DFT results

## IrCaP, (100)-cut slab, thickness ≈ 8 Å, indices referred to the ordered cell, Ba substituted for the outermost Ca
PBEsol results
mean nearest-neighbor separation: 2.483 Å
z_max − z_min of the atomic positions: 7.207 Å
minimum distance d_min from a substitution site to any atom in the rest of the slab: 2.926 Å